DFT results

compound; symmetry; case; method; surface energy [J/m^2]
RbLaRu4As4; P4/mmm; (001) surface; DFT-PBE; 0.29
Li2Ir; P6/mmm; (10-10) surface; DFT-PBE; 0.89